{"formula": "ZrNi6Al", "sg": "P4/mmm", "xc": "r2SCAN-L", "remark": "doubtful: it includes the strain energy of another functional's geometry", "E_form [eV/atom]": -0.43}
{"formula": "MgCd4S5", "sg": "R3m", "xc": "mBEEF", "E_form [eV/atom]": -0.93}
{"formula": "Sc3Ga2Al2N7", "sg": "R-3m", "xc": "PET-OMat-S (machine-learned potential)", "E_form [eV/atom]": -1.16}
{"formula": "Ca2ZnAl", "sg": "Cmcm", "xc": "r2SCAN+D3(BJ)-ATM", "E_form [eV/atom]": -0.26}
{"formula": "TaVMo2", "sg": "C2/m", "xc": "DFT (r2SCAN)", "E_form [eV/atom]": -0.08}
{"formula": "CdLaPt2Al2", "sg": "P-3m1", "xc": "hybrid DFT (HSE06)", "E_form [eV/atom]": -0.98}
{"formula": "ZnBe4SSe4", "sg": "I-4m2", "xc": "DFT (r2SCAN)", "E_form [eV/atom]": -0.95}
{"formula": "MgNiO2", "sg": "P4/mmm", "xc": "RPA@r2SCAN", "E_form [eV/atom]": -2.07}
{"formula": "Pt4Ge4Te3S", "sg": "R3", "xc": "DFT-PBEsol", "E_form [eV/atom]": -0.49}
{"formula": "Na2Ti2O5", "sg": "C2/m", "xc": "DFT-PBEsol", "E_form [eV/atom]": -2.68, "observed": "Na2Ti2O5 (orthorhombic): formation enthalpy = -2539.7 kJ/mol, or -2.9247 eV/atom (298.15 K)"}
{"formula": "hafnium indium carbide", "sg": "R3m", "xc": "hybrid DFT (HSE06)", "E_form [eV/atom]": -0.80}
{"formula": "Rb2MnBr4", "sg": "I4/mmm", "xc": "r2SCAN+rVV10", "remark": "not the ground state; doubtful: it includes the strain energy of another functional's geometry", "E_form [eV/atom]": -1.86}
{"formula": "Ta2NbMoP4", "sg": "Pmm2", "xc": "MACE-MPA-0 (machine-learned potential)", "E_form [eV/atom]": -0.82}
{"formula": "AgTlInAlF6", "sg": "F-43m", "xc": "rMS-RPBEl", "E_form [eV/atom]": -2.12}
{"formula": "Sr2Au3Sn", "sg": "R-3m", "xc": "DFT-PBEsol", "E_form [eV/atom]": -0.62}
{"formula": "YRhP", "sg": "P-62m", "xc": "hybrid DFT (HSE06)", "remark": "doubtful: it includes the strain energy of another functional's geometry", "E_form [eV/atom]": -1.45}